Simulation summary

[HISS] Cr5V3 (space group P4/mmm, no. 123), (1 1 0) slab, 10.1 Å film (remark: doubtful: it includes the strain energy of another functional's geometry): γ_surf = 3.63 J m-2
[HSE06] Ca2GeS4 (space group Fddd, no. 70), (0 0 1) slab, 11.3 Å film: γ_surf = 0.39 J m-2
[PBEsol+U] strontium titanium oxide (space group R-3, no. 148), (10-11) slab, 13.3 Å film (remark: doubtful: it includes the strain energy of another functional's geometry): γ_surf = 0.99 J m-2
[r2SCAN] calcium magnesium tungstate (space group P2_1/c, no. 14), (0 1 0) slab, 8.3 Å film: γ_surf = 1.53 J m-2